Simulation summary

Q: What does r2SCAN give for an O atom (bonded to 1 In, 1 Ga and 2 Zn; 3.06 Å from the defect) at an O vacancy (charge +2; the missing O was bonded to 1 In and 2 Ga; nearest metals In at 2.0 Å, Ga at 2.7 Å, Ga at 3.0 Å, Ga at 3.2 Å and Ga at 3.7 Å) in low-density a-InGaZnO<sub>4</sub> (ρ = 4.75 g/cm³) (remark: such values missed their lab check; a learned potential made the glass; includes a lasting rearrangement of the glass)?
A: The ¹⁷O quadrupole coupling C_Q (eQV_zz/h) is 4.19 MHz and the η<sub>Q</sub> is 0.17.

Q: What does HSE06 on r2SCAN geometries give for an O atom (bonded to 1 Ga and 2 Zn at 1.83 to 1.95 Å) in non-crystalline Ga-Zn oxide of metal composition Ga:Zn = 1:1 (melt-quench model no. 2, without defects) (remark: such values missed their lab check; a learned potential made the glass)?
A: The ¹⁷O quadrupole coupling C_Q (eQV_zz/h) is 3.80 MHz.

Task: estimate the r2SCAN result for an O atom (neighbours Ga at 1.80 Å (which has 4 O), Ga at 1.89 Å (3 O), Zn at 1.95 Å (5 O); 3.0 Å from the defect) at an O vacancy holding one H (charge -1; as H on metal; the missing O was bonded to 1 In, 1 Ga and 2 Zn; nearest metals Ga at 1.5 Å, In at 1.9 Å, Zn at 2.2 Å, In at 3.0 Å and In at 3.6 Å) in amorphous oxide with a metal composition of In:Ga:Zn = 2:1:2 (remark: such values missed their lab check; a learned potential made the glass; metals trap two of the electrons, and in HSE06 such forms are almost never as stable as charge +1).
Answer: ¹⁷O quadrupole coupling C_Q (eQV_zz/h) 4.92 MHz and η<sub>Q</sub> 0.43

Q: What does r2SCAN with semicore states give for an O atom (bonded to 1 In, 1 Ga and 2 Zn at 1.87 to 2.21 Å) in amorphous In-Ga-Zn oxide (In:Ga:Zn = 1:3:2) (defect-free, quenched sample 4) (remark: such values missed their lab check; a learned potential made the glass)?
A: The ¹⁷O quadrupole coupling C_Q (eQV_zz/h) is 2.57 MHz.

Q: What does r2SCAN give for an O atom (bonded to 2 In and 2 Zn; 3.32 Å from the defect) at an O vacancy (charge +2; the missing O was bonded to 4 In; nearest metals In at 2.3 Å, In at 2.4 Å, In at 2.5 Å, In at 2.6 Å and In at 3.6 Å) in amorphous oxide with a metal composition of In:Ga:Zn = 3:1:1 (remark: such values missed their lab check; a learned potential made the glass)?
A: The ¹⁷O quadrupole coupling C_Q (eQV_zz/h) is -3.51 MHz and the η<sub>Q</sub> is 0.29.

Task: estimate the HSE06 on r2SCAN geometries result for an O atom (bonded to 2 In and 2 Zn; 2.87 Å from the defect) at interstitial H (charge -1; as H on metal; nearest metals In at 1.8 Å, Zn at 2.2 Å, Zn at 2.5 Å, Zn at 3.2 Å and In at 3.3 Å) in amorphous oxide with a metal composition of In:Ga:Zn = 5:1:6 (remark: such values missed their lab check; a learned potential made the glass; usually not the lowest form at this charge; the sign means little, as η is near 1).
Answer: ¹⁷O quadrupole coupling C_Q (eQV_zz/h) 3.31 MHz

Q: What does r2SCAN give for an O atom (bonded to 3 In and 1 Zn; 3.62 Å from the defect) at an O vacancy (charge 0; the missing O was bonded to 2 In and 1 Ga; nearest metals Ga at 1.5 Å, In at 1.8 Å, In at 2.5 Å, Ga at 3.4 Å and Zn at 3.5 Å) in amorphous In-Ga-Zn oxide (In:Ga:Zn = 3:1:2) (remark: such values missed their lab check; a learned potential made the glass)?
A: The ¹⁷O quadrupole coupling C_Q (eQV_zz/h) is -2.09 MHz and the η<sub>Q</sub> is 0.26.

Q: What does HSE06 on r2SCAN geometries give for an O atom (bonded to 2 In and 1 Ga; to 1 In, 1 Ga and 1 Zn without the defect; 2.78 Å from the defect) at interstitial H (charge +1; as a hydroxyl; nearest metals Ga at 2.5 Å, Ga at 2.5 Å, In at 2.6 Å, Ga at 2.9 Å and Ga at 3.3 Å) in amorphous oxide with a metal composition of In:Ga:Zn = 1:2:1 (remark: such values missed their lab check; a learned potential made the glass)?
A: The ¹⁷O quadrupole coupling C_Q (eQV_zz/h) is 5.83 MHz.